HSE06 run on AuZn2Pb in P4/mmm, fixed AuZn2Ga cell finished: electronic DOS in a window of about ±0.2 eV centered on the Fermi energy = 0.234 states/eV per atom, mean carrier speed at the Fermi energy = 13.35 10⁵ m/s
SCAN run on V2Mn3Co in R-3m finished: electronic DOS in a window of about ±0.2 eV centered on the Fermi energy = 1.073 states/eV per atom
BEEF-vdW run on LaRuC2 in Cmcm, +4.5% shear strain between [001] and [100] finished: electronic DOS in a window of about ±0.2 eV centered on the Fermi energy = 0.525 states/eV per atom, elastic strain energy = 9.257 meV/atom, shearing stress (τ) = 4.530 GPa
PBEsol run on HfZrAg8 in C2/m, uniaxial ε_[100] = +3.6%, ε_⊥ = 0 finished: electronic DOS in a window of about ±0.2 eV centered on the Fermi energy = 0.437 states/eV per atom, elastic strain energy = 12.52 meV/atom, σ (uniaxial, tension positive) = 6.034 GPa
MS-PBEl run on GeSnC in Ima2, 9 GPa finished: electronic DOS in a window of about ±0.2 eV centered on the Fermi energy = 0.364 states/eV per atom
HSE06 run on Ti2TeSe in P-6m2 finished: electronic DOS in a window of about ±0.2 eV centered on the Fermi energy = 0.380 states/eV per atom, mean carrier speed at the Fermi energy = 3.249 10⁵ m/s
HSE06 run on Co2PtCu4 in Imm2 finished: electronic DOS in a window of about ±0.2 eV centered on the Fermi energy = 0.305 states/eV per atom, spin polarization ratio near the Fermi energy = -35.71 %, maximum local spin moment = 2.339 μ_B
SCAN+rVV10 run on WTi2Al3 in Amm2, -1.2% axial strain in the [001] direction finished: electronic DOS in a window of about ±0.2 eV centered on the Fermi energy = 0.641 states/eV per atom
WC run on ZrCoPtAl in F-43m, fixed TiCoPtAl cell finished: electronic DOS in a window of about ±0.2 eV centered on the Fermi energy = 0.838 states/eV per atom, mean carrier speed at the Fermi energy = 2.958 10⁵ m/s, spin polarization ratio near the Fermi energy = -21.71 %, maximum local spin moment = 0.858 μ_B
optPBE-vdW run on EuPd in Cmcm (remark: doubtful: the average over energy may be far from the value at the Fermi level itself, and can even change the other way) finished: electronic DOS in a window of about ±0.2 eV centered on the Fermi energy = 4.671 states/eV per atom
TM run on D019 WCo3 in P63/mmc, no spin finished: electronic DOS in a window of about ±0.2 eV centered on the Fermi energy = 0.995 states/eV per atom
rev-vdW-DF2 run on Ir3CuAl6 in P3m1 finished: electronic DOS in a window of about ±0.2 eV centered on the Fermi energy = 0.401 states/eV per atom